amorphous-phase InGaZnO4, In atom (with a share of the trapped electrons; neighbours O at 2.08, 2.19, 2.27 and 2.47 Å; nearest metal In at 2.82 Å; 1.87 Å from the defect) at an O vacancy (charge 0; the missing O was bonded to 3 In and 1 Ga; nearest metals In at 1.9 Å, In at 2.0 Å, In at 2.5 Å, Ga at 2.5 Å and Ga at 2.9 Å) by HSE06 on r2SCAN geometries (remark: such values missed their lab check, which had only other elements; a learned potential made the glass) → quadrupole coupling C_Q of ¹¹⁵In -330 MHz, field-gradient asymmetry η 0.51